Computed values

## orthorhombic Ni1 Pt2 V1 [#59]
r2SCAN results
product of resistivity and electron mean free path along the least favourable axis: 24.1 ×10⁻¹⁶ Ω m²

## tetragonal In1 Ni4 Sn3 Sr2 [#115]
r2SCAN results
product of resistivity and electron mean free path along the least favourable axis: 24.0 ×10⁻¹⁶ Ω m²

## monoclinic Te4 Ti1 Zr2 [#12]
r2SCAN+rVV10 results
product of resistivity and electron mean free path along the least favourable axis: 66.5 ×10⁻¹⁶ Ω m²

## Ti5Re4Ga [P4/mmm]
r2SCAN results
product of resistivity and electron mean free path along the least favourable axis: 33.7 ×10⁻¹⁶ Ω m²

## monoclinic Li2 Np1 S6 Zr2 [#12]
r2SCAN results
product of resistivity and electron mean free path along the least favourable axis: 85.1 ×10⁻¹⁶ Ω m²

## monoclinic ordered Ag2In2.5Ga0.5 [#12]
r2SCAN results
product of resistivity and electron mean free path along the least favourable axis: 13.9 ×10⁻¹⁶ Ω m²

## Y2ZrCu [P4/mmm]
r2SCAN results
product of resistivity and electron mean free path along the least favourable axis: 19.0 ×10⁻¹⁶ Ω m²

## orthorhombic Ge2 La1 Sr1 [#26]
r2SCAN results
product of resistivity and electron mean free path along the least favourable axis: 55.6 ×10⁻¹⁶ Ω m²
spin polarization of the current: 49 %

## tetragonal Sc2 Y6 Zn1 [#136]
r2SCAN results
product of resistivity and electron mean free path along the least favourable axis: 51.2 ×10⁻¹⁶ Ω m²

## tetragonal Ag1 La1 Pd1 Si2 [#119]
r2SCAN results
product of resistivity and electron mean free path along the least favourable axis: 16.8 ×10⁻¹⁶ Ω m²

## tetragonal Co3 Mg1 Ti2 [#123]
r2SCAN results
product of resistivity and electron mean free path along the least favourable axis: 14.9 ×10⁻¹⁶ Ω m²
spin polarization of the current: 73 %

## rhombohedral Ir4 La1 Se8 [#166]
r2SCAN results
product of resistivity and electron mean free path along the least favourable axis: 54.7 ×10⁻¹⁶ Ω m²

## PaPu2F12 [C2/m]
r2SCAN+U results
product of resistivity and electron mean free path along the least favourable axis: 576 ×10⁻¹⁶ Ω m²
spin polarization of the current: 100 %

## rhombohedral Al2 C3 Hf5 [#166]
r2SCAN results
product of resistivity and electron mean free path along the least favourable axis: 79.0 ×10⁻¹⁶ Ω m²

## trigonal Ir2 Ru1 [#164]
r2SCAN results
product of resistivity and electron mean free path along the least favourable axis: 5.43 ×10⁻¹⁶ Ω m²

## orthorhombic O1 Zr4 [#64]
r2SCAN results
product of resistivity and electron mean free path along the least favourable axis: 25.7 ×10⁻¹⁶ Ω m²

## tetragonal Ca1 Ru2 Sb2 [#139]
r2SCAN results
product of resistivity and electron mean free path along the least favourable axis: 26.5 ×10⁻¹⁶ Ω m²

## rhombohedral Ir2 La4 Se1 [#166]
r2SCAN+rVV10 results
product of resistivity and electron mean free path along the least favourable axis: 136 ×10⁻¹⁶ Ω m²

## tetragonal Mg3 Mn1 Pd4 [#123]
r2SCAN results
product of resistivity and electron mean free path along the least favourable axis: 17.5 ×10⁻¹⁶ Ω m²

## Sr2ZrPt4Ga3 [P-4m2]
r2SCAN results
product of resistivity and electron mean free path along the least favourable axis: 83.1 ×10⁻¹⁶ Ω m²

## monoclinic Co1 Fe2 Pt2 [#12]
r2SCAN results
product of resistivity and electron mean free path along the least favourable axis: 12.3 ×10⁻¹⁶ Ω m²
spin polarization of the current: 65 %

## orthorhombic Ti3 V13 [#38]
r2SCAN results
product of resistivity and electron mean free path along the least favourable axis: 10.4 ×10⁻¹⁶ Ω m²
spin polarization of the current: 8 %

## hexagonal Ga3 Ge2 Mn1 Sc3 [#189]
r2SCAN results
product of resistivity and electron mean free path along the least favourable axis: 36.6 ×10⁻¹⁶ Ω m²

## La3PtAu2 [Immm]
r2SCAN results
product of resistivity and electron mean free path along the least favourable axis: 21.5 ×10⁻¹⁶ Ω m²

## orthorhombic Hf1 Pt3 Sc2 [#71]
r2SCAN results
product of resistivity and electron mean free path along the least favourable axis: 36.7 ×10⁻¹⁶ Ω m²

## orthorhombic Al2 Ga1 Mg5 [#63]
r2SCAN results
product of resistivity and electron mean free path along the least favourable axis: 12.9 ×10⁻¹⁶ Ω m²

## Sc4MgCuGa2 [R-3m]
r2SCAN results
product of resistivity and electron mean free path along the least favourable axis: 20.5 ×10⁻¹⁶ Ω m²

## Ti8MoBi2 [C2/m]
r2SCAN results
product of resistivity and electron mean free path along the least favourable axis: 47.0 ×10⁻¹⁶ Ω m²

## La2Ir2Zn [C2/c]
r2SCAN results
product of resistivity and electron mean free path along the least favourable axis: 44.3 ×10⁻¹⁶ Ω m²

## orthorhombic Rh1 Zn2 [#63]
r2SCAN results
product of resistivity and electron mean free path along the least favourable axis: 21.9 ×10⁻¹⁶ Ω m²

## tetragonal Ca1 In1 [#139]
r2SCAN results
product of resistivity and electron mean free path along the least favourable axis: 40.5 ×10⁻¹⁶ Ω m²

## tetragonal Au1 Rh3 Y4 [#123]
r2SCAN results
product of resistivity and electron mean free path along the least favourable axis: 15.7 ×10⁻¹⁶ Ω m²